Computed values

Formula	Symmetry	Case	Theory	Remark	Result	lab value
LiCdInTe2Se	Cm	-	HSE06	-	computed band gap E_g 1.98 eV	-
Ru2PtAl3	P4/mmm	at 5 GPa	HSE12	-	density of states within about 0.2 eV of the Fermi energy 0.171 states/eV per atom	-
β-SnS	Cmcm	uniaxial strain ε = -0.8% along [010]	rev-vdW-DF2	-	computed band gap E_g 0.36 eV	unstrained SnS (Pnma): band gap = 1.09 eV (300 K, indirect)
CaCoNiSiGe	P4mm	-	vdW-DF2	-	formation energy from the elements -0.48 eV/atom	-
Ba2IrNiZn6	R-3m	-	BEEF-vdW	-	density of states within about 0.2 eV of the Fermi energy 0.389 states/eV per atom	-
BaSrCa4P4	C2/m	-	PBEsol	-	average volume per atom 28.7 Å3/atom	-
Ca2AuGe2	C2/m	-	LDA	-	density of states within about 0.2 eV of the Fermi energy 0.299 states/eV per atom	-
Mn2CoPtNi2	P4mm	-	PBEsol	-	density of states within about 0.2 eV of the Fermi energy 1.321 states/eV per atom; spin polarisation in the vicinity of the Fermi level 11.21 %; highest spin magnetic moment among all atomic sites 3.125 μ_B; orbital moment of the most magnetic element 0.000 μ_B; shear modulus (VRH average) 56.58 GPa; modulus of elasticity (Hill average) 153.1 GPa	-
HfZrSeO5	Pm	uniaxial strain ε = -0.5% along [010]	MVS	doubtful: the differences between the cells may be largely numerical noise or rounding	CBM effective mass 0.59 m_e	-
Sr4N2FCl	R-3m	-	AM05	doubtful: it includes the strain energy of another functional's geometry	formation energy from the elements -1.92 eV/atom	-
CSe2	P42/mnm	-	GLLB-SC	-	CBM effective mass 1.14 m_e	-
Sn2Si2CGe3	Cmm2	shear strain of +4.5% between the [001] and [010] directions	MS-PBEl	-	density of states within about 0.2 eV of the Fermi energy 0.148 states/eV per atom	-
Zr3Pd4As4	I-42m	-	HSE06	-	computed min. direct gap 1.216 eV	-
Mn2Fe5Zn	I4/mmm	-	r2SCAN	doubtful: it relaxed to a cell whose proportions differ from the given one's by over 8%	density of states within about 0.2 eV of the Fermi energy 0.650 states/eV per atom; spin polarisation in the vicinity of the Fermi level -47.02 %; shear modulus (VRH average) 57.18 GPa; modulus of elasticity (Hill average) 149.7 GPa; single-crystal elastic constant C11 166.1 GPa; single-crystal elastic constant C12 113.5 GPa	-
Sb5Se2	I4/mmm	-	r2SCAN+D3(BJ)	-	formation energy from the elements 0.18 eV/atom	-
delta-Pd2Al3	P-3m1	+1.12% shear strain between [0001] and [11-20]	MACE-MPA-0 (machine-learned potential)	-	strain-induced change in total energy 0.377 meV/atom; τ 0.667 GPa	-